Within HSE06 hybrid DFT, Bi on the Te site in SnTe2 (#12) (sublattice concentration 1/16) (remark: doubtful: it includes the strain energy of another functional's geometry) is found to have a substitutional energy of 0.16 eV.
Within r²SCAN+rVV10, As on the S site (site 3 of 4) in Sn5S8Se2 (#164) (sublattice concentration 1/24) is found to have a substitutional energy of 2.19 eV.
Within MACE-MPA-0 (machine-learned potential), Zn on the Ta site in A15 Ta3Sn (sublattice concentration 1/24) is found to have a substitutional energy of 0.69 eV.
Within DFT (PBEsol), Mg substituting for Sc (next to 6 Cl) in Sc7BCl12 (R-3) (1 in 14) is found to have a substitutional energy of 0.30 eV.
Ga on the Ge site (site 2 of 2) in Ge2ZrTiO6 (#160) (sublattice concentration 1/6) was studied in WC (remark: doubtful: it includes the strain energy of another functional's geometry), where its substitutional energy equals 0.68 eV.
Ga substituting for Si (site 3 of 4) in Pt3Ni3Ge2Si4 (Pmm2) (1 in 16) was studied in BEEF-vdW (remark: doubtful: it includes the strain energy of another functional's geometry), where its substitutional energy equals -0.27 eV.
Within MACE-MPA-0 (machine-learned potential), S on the P site in K3InP2 (#15) (sublattice concentration 1/8) is found to have a substitutional energy of -1.25 eV.
Within HSE06+D3(BJ), Sn on the S site in GeS2 (#137) (sublattice concentration 1/16) (remark: doubtful: it includes the strain energy of another functional's geometry) is found to have a substitutional energy of 1.60 eV.
Within PET-OMat-S (machine-learned potential), Cd on the As site in tetragonal Cu3AsS4 (sublattice concentration 1/4) is found to have a substitutional energy of -0.19 eV.
Within r2SCAN meta-GGA, Hg on the Ga site in GaAl2P2Sb (#119) (sublattice concentration 1/5) is found to have a substitutional energy of 1.56 eV.
Within PET-OMat-S (machine-learned potential), vanadium on the Ti site in Ni3Sn-type Ti3In (sublattice concentration 1/18) is found to have a substitutional energy of 0.49 eV.
Cl on the S site (site 3 of 3) in Ca6S5 (#12) (sublattice concentration 1/15) was studied in MACE-MPA-0 (machine-learned potential), where its substitutional energy equals 0.86 eV.
Ti on the Mn site in MnNiF6 (#148) (sublattice concentration 1/4) was studied in DFT (PBEsol), where its substitutional energy equals -5.25 eV.
Zn on the Ge site in phenacite-type Ge3N4 (sublattice concentration 1/18) was studied in vdW-DF-cx (remark: doubtful: it includes the strain energy of another functional's geometry), where its substitutional energy equals 2.90 eV.
Cu on the Au site (site 2 of 3) in Au6Si (#123) (sublattice concentration 1/24) was studied in DFT-LDA (remark: doubtful: it includes the strain energy of another functional's geometry), where its substitutional energy equals 0.03 eV.
Within r²SCAN+D3(BJ)-ATM, Si on the As site in Sr2YAsO6 (#148) (sublattice concentration 1/4) is found to have a substitutional energy of -2.17 eV.
Ag on the Cu site in NiAs-type SnCu (sublattice concentration 1/16) was studied in r²SCAN+rVV10, where its substitutional energy equals 0.38 eV.
Within PET-OMat-S (machine-learned potential), Sb on the Sn site in NbNiSn (#194) (sublattice concentration 1/12) is found to have a substitutional energy of 0.11 eV.
Within DFT (PBEsol), Sb on the Te site (next to 3 Ca and 3 Sr) in SrCa2Te3 (#164) (sublattice concentration 1/12) is found to have a substitutional energy of 2.34 eV.
Pd on the Ni site in SrNi2Ge (#194) (sublattice concentration 1/16) was studied in r²SCAN+rVV10, where its substitutional energy equals -0.39 eV.
Within DFT-LDA, Ga on the Nb site in monoclinic YNbO4 (sublattice concentration 1/4) (remark: doubtful: it includes the strain energy of another functional's geometry) is found to have a substitutional energy of 8.70 eV.
Within DFT (PBEsol), Al on the Ga site in MAX-phase Nb2GaC (sublattice concentration 1/8) is found to have a substitutional energy of 0.15 eV.
Within HSE06 hybrid DFT, Si on the Ga site (site 3 of 3) in Y4ZnGa3 (#25) (sublattice concentration 1/12) is found to have a substitutional energy of -0.39 eV.
Within MS-PBEl, Sb on the Pd site in B2 PdAl (sublattice concentration 1/16) (remark: doubtful: it includes the strain energy of another functional's geometry) is found to have a substitutional energy of 3.47 eV.
Within MACE-MPA-0 (machine-learned potential), Fe on the Co site (11-fold site) in CaCo6As4 (#187) (sublattice concentration 1/18) is found to have a substitutional energy of 0.04 eV.
C substituting for S (6-fold site) in Nb3S4 (P63/m) (1 in 16) was studied in DFT (PBEsol), where its substitutional energy equals 2.26 eV.
Nb on the La site in La2BiO2 (#139) (sublattice concentration 1/10) was studied in HSE06 hybrid DFT (remark: doubtful: the run may have ended in a false, metastable or unconverged electronic or spin state), where its substitutional energy equals 4.21 eV.
Within r2SCAN meta-GGA, O substituting for S in MgCdZn2S4 (I-42m) (1 in 20) is found to have a substitutional energy of -0.87 eV.
Within DFT-LDA, Ir on the In site in zinc-blende InP (#216) (sublattice concentration 1/16) is found to have a substitutional energy of 1.72 eV.
Ru substituting for Pt in PtCu3 (Pm-3m) (1 in 8) was studied in DFT-LDA (remark: doubtful: it includes the strain energy of another functional's geometry), where its substitutional energy equals 2.00 eV.
Within HSE06 hybrid DFT, Ga substituting for Al (6-fold site) in Pt2Al3 (P-3m1) (1 in 27) (remark: doubtful: it includes the strain energy of another functional's geometry) is found to have a substitutional energy of 0.71 eV.
Pd on the Si site in Mn3Si (#225) (sublattice concentration 1/8) was studied in r2SCAN meta-GGA (remark: doubtful: the cells may differ in a second way, such as a distortion that only some of them made, so their differences needn't come from the stated change), where its substitutional energy equals 2.65 eV.